Simulation summary

crystal & case & functional & remark & result \\
\hline
ordinary-density a-SiO2 constructed with a bond-switching algorithm & reaction Si-O + HCl → Si-Cl + H-O of one molecule with one Si-O bond, a single typical 1.62 Å bond between the attacked Si (bound to 4 O) and the leaving O (bound to 2 Si, bond angle 156°) & PBE0-D3(BJ) on r2SCAN+rVV10 geometries & the glass is a bond-switching model & calculated Γ-point band gap of the cell before the molecule is introduced 8.32 eV; calculated supercell band gap at Γ with the unreacted molecule nearby 7.72 eV \\
amorphous phase of TiSi2O6 & reaction Si-O + NH3 → Si-NH2 + H-O of one molecule with one Si-O bond, a single typical 1.61 Å bond between the attacked Si (bound to 4 O) and the leaving O (bound to 2 Si, bond angle 134°) & PBE0-D3(BJ) on r2SCAN+rVV10 geometries & a learned potential made the glass & calculated Γ-point band gap of the cell before the molecule is introduced 5.76 eV; calculated supercell band gap at Γ with the unreacted molecule nearby 5.85 eV \\
amorphous Hf2Si2O5N2 & reaction Si-O + HCl → Si-Cl + H-O of one molecule with one Si-O bond, at one 1.58 Å bond picked for a low transition state, with the attacked Si bonded to 4 O, and the leaving O to 1 Si and 1 Hf at an angle of 139° to the bond & r2SCAN+rVV10 & a learned potential made the glass; the molecule splits at another bond first; the attacked bond doesn't fully break & calculated cell bandgap at the Γ point after the reaction 3.29 eV \\
hydrogenated amorphous silicon carbide (SiC:H) with 42% H (modelled as Si40C44H60) & reaction Si-CH3 + HBr → Si-Br + CH4 of one molecule with one Si-CH3 bond, at one 1.89 Å bond picked as typical, with the attacked Si bonded to 3 C and 1 Si, and the leaving C to 3 H and 1 Si at angles of 107°, 107° and 119° to the bond & PBE0-D3(BJ) on r2SCAN+rVV10 geometries & the glass is a bond-switching model; the highest of 2 saddles & calculated E_LUMO − E_HOMO at Γ for the TS cell 3.89 eV \\
amorphous phase of GeSe & reaction Ge-Se + H2 → Ge-H + H-Se of one molecule with one Ge-Se bond, a single 2.4 Å bond, picked for its low product energy, between the attacked Ge (bound to 4 Se) and the leaving Se (bound to 2 Ge, bond angle 94°) & PBE0-D3(BJ) on r2SCAN+rVV10 geometries & a learned potential made the glass & calculated Γ-point band gap of the cell before the molecule is introduced 1.97 eV; calculated supercell band gap at Γ with the unreacted molecule nearby 1.97 eV; calculated E_LUMO − E_HOMO at Γ for the TS cell 1.91 eV; calculated cell bandgap at the Γ point after the reaction 1.94 eV \\
amorphous phase of La2O3 & reaction La-O + CH3OH → La-OCH3 + H-O of one molecule with one La-O bond, one 2.37 Å bond, chosen for its low-lying saddle point, between the attacked La (bonded to 5 O) and the leaving O (bonded to 4 La, at 103°, 112° and 139° to the bond) & r2SCAN+rVV10 & a learned potential made the glass; the molecule falls apart with no barrier; the attacked bond doesn't fully break & calculated cell bandgap at the Γ point after the reaction 3.71 eV \\
amorphous Si40O70 (SiOₓ, x = 1.75) & reaction Si-O + HBr → Si-Br + H-O of one molecule with one Si-O bond, attack on Si bonded to 3 O and 1 Si at one representative 1.63 Å bond, leaving O bonded to 2 Si, 147° bond angle at that O & r2SCAN+rVV10 & the glass is a bond-switching model & calculated Γ-point band gap of the cell before the molecule is introduced 4.66 eV; calculated supercell band gap at Γ with the unreacted molecule nearby 4.69 eV \\
amorphous phase of HfSiO4 & reaction Si-O + CH3OH → Si-OCH3 + H-O of one molecule with one Si-O bond, for cleavage of one typical 1.63 Å bond between the Si under attack (bound to 4 O) and the departing O (bound to 1 Si and 1 Hf, bond angle 137°) & PBE0-D3(BJ) on r2SCAN+rVV10 geometries & a learned potential made the glass; the attacked bond doesn't fully break & calculated cell bandgap at the Γ point after the reaction 6.56 eV \\
amorphous LaAlO3 & reaction Al-O + H2 → Al-H + H-O of one molecule with one Al-O bond, at one 1.76 Å bond picked as typical, with the attacked Al bonded to 4 O, and the leaving O to 2 Al and 1 La at angles of 113° and 125° to the bond & r2SCAN+rVV10 & a learned potential made the glass; the attacked bond doesn't fully break & calculated E_LUMO − E_HOMO at Γ for the TS cell 4.13 eV; calculated cell bandgap at the Γ point after the reaction 3.99 eV \\
amorphous SiBCN with 8% H (modelled as Si28B24N54C8H10) & reaction B-C + HBr → B-Br + H-C of one molecule with one B-C bond, at one 1.65 Å bond picked as typical, with the attacked B bonded to 2 N and 1 C, and the leaving C to 3 B and 1 Si at angles of 103°, 113° and 117° to the bond & PBE0-D3(BJ) on r2SCAN+rVV10 geometries & the glass is a bond-switching model; this glass's gap and easiest reactions may be those of defects; the molecule splits at another bond first & calculated cell bandgap at the Γ point after the reaction 4.11 eV \\
borophosphosilicate glass with three B and two P to 14 Si (modelled as Si28B6P4O75) & reaction B-O + HBr → B-Br + H-O of one molecule with one B-O bond, at one 1.38 Å bond picked as typical, with the attacked B bonded to 3 O, and the leaving O to 1 B and 1 P at an angle of 142° to the bond & PBE0-D3(BJ) on r2SCAN+rVV10 geometries & the glass is a bond-switching model & calculated Γ-point band gap of the cell before the molecule is introduced 7.81 eV; calculated supercell band gap at Γ with the unreacted molecule nearby 7.23 eV; calculated cell bandgap at the Γ point after the reaction 7.17 eV \\
amorphous phase of Al3O3N & reaction Al-O + H2 → Al-H + H-O of one molecule with one Al-O bond, attack at Al bearing 2 O and 2 N, one 1.76 Å bond chosen as representative, leaving O attached to 3 Al with its other bonds 93° and 137° from it & PBE0-D3(BJ) on r2SCAN+rVV10 geometries & a learned potential made the glass & calculated Γ-point band gap of the cell before the molecule is introduced 5.47 eV; calculated supercell band gap at Γ with the unreacted molecule nearby 5.57 eV \\
organosilicate glass (SiCOH) with one methyl group to three Si (modelled as Si30C10O55H30) & reaction Si-CH3 + CH3OH → Si-OCH3 + CH4 of one molecule with one Si-CH3 bond, at one 1.83 Å bond picked as typical, with the attacked Si bonded to O at 1.61, O at 1.63, O at 1.65 and C at 1.83 Å, and the leaving C to 3 H and 1 Si at angles of 110°, 111° and 112° to the bond & PBE0-D3(BJ) on r2SCAN+rVV10 geometries & the glass is a bond-switching model & calculated Γ-point band gap of the cell before the molecule is introduced 8.08 eV; calculated supercell band gap at Γ with the unreacted molecule nearby 6.91 eV; calculated E_LUMO − E_HOMO at Γ for the TS cell 7.14 eV; calculated cell bandgap at the Γ point after the reaction 7.82 eV \\
amorphous phase of InGaZnO4 & reaction In-O + H2S → In-SH + H-O of one molecule with one In-O bond, one representative scissile bond (2.19 Å), attacked In centre bound to 6 O, leaving-group O bound to 4 In at 108°, 112° and 139° to the scissile bond & PBE0-D3(BJ) on r2SCAN+rVV10 geometries & a learned potential made the glass; the attacked bond doesn't fully break & calculated E_LUMO − E_HOMO at Γ for the TS cell 2.89 eV; calculated cell bandgap at the Γ point after the reaction 2.75 eV \\
amorphous Y2Si2O7 & reaction Y-O + NH3 → Y-NH2 + H-O of one molecule with one Y-O bond, at one 2.26 Å bond picked for a low transition state and for a low product, with the attacked Y bonded to 8 O, and the leaving O to 1 Si and 2 Y at angles of 98° and 141° to the bond & PBE0-D3(BJ) on r2SCAN+rVV10 geometries & a learned potential made the glass & calculated Γ-point band gap of the cell before the molecule is introduced 6.71 eV; calculated supercell band gap at Γ with the unreacted molecule nearby 6.74 eV \\
amorphous phase of As2Se3 & reaction Se-Se + H2O → Se-OH + H-Se of one molecule with one Se-Se bond, one selected 2.36 Å bond with a low TS, the attacked Se bonded to 1 Se and 1 As, the leaving Se bonded to 1 Se and 1 As at 99° to the bond & r2SCAN+rVV10 & a learned potential made the glass & calculated Γ-point band gap of the cell before the molecule is introduced 1.53 eV; calculated supercell band gap at Γ with the unreacted molecule nearby 1.50 eV; calculated cell bandgap at the Γ point after the reaction 1.45 eV \\